Task: estimate the LAK on r2SCAN geometries result for an In atom (neighbours O at 2.14, 2.15, 2.18, 2.22, 2.31 and 2.52 Å; nearest metal Zn at 3.03 Å; 2.76 Å from the defect) at interstitial H (charge 0; as H on metal; nearest metals In at 2.0 Å, Ga at 2.1 Å, Ga at 2.7 Å, Ga at 2.7 Å and In at 2.8 Å) in a-InGaZnO$_{4}$ obtained at a quenching rate of 3 K ps⁻¹ (remark: a learned potential made the glass; the structure isn't a minimum in HSE06; the isotropic part lacks core polarization; this form is never the stable one in HSE06).
Answer: a$_{iso}$(¹¹⁵In) -39.9 MHz, ¹¹⁵In HFCC (smallest-magnitude principal component) -39.0 MHz, ¹¹⁵In A-tensor principal value (middle by absolute value) -39.7 MHz and principal hyperfine parameter A$_{ii}$ of ¹¹⁵In (largest in magnitude) -41.2 MHz